Within HSE06-D3(BJ)//r2SCAN+rVV10, the etch step (*CH2)(*O)2SiF + HF(g) + H2O(g) → (*O)2SiF2 + *CH3 + H2O(g) (HF breaking the Si-C back bond, with H2O as the proton's relay; CH2 in place of one of the site's O neighbours) on hydroxylated α-cristobalite SiO2(101) with 4.9 single silanols per nm² (1.63 nm² cell) (remark: r2SCAN+rVV10 missed its lab check on barriers) is found to have an E(TS) − E(adsorbed state) of 2.35 eV, a transition-state energy relative to the separated reactants of 1.10 eV and an ETS − E_products(ads) of 1.99 eV. Within r2SCAN+rVV10, the reaction Si2H6(g) + Cl* → SiH3* + SiH3Cl(g) (exchange with a surface group; the two bonds swap partners) at a surface Si atom on Si(001)-(2×1):Cl (2.36 nm² cell) (remark: not checked against measurements) is found to have a barrier height referenced to the adsorbed state of 2.37 eV, a transition-state energy relative to the separated reactants of 2.16 eV and a barrier for the back reaction of the adsorbed products of 2.35 eV.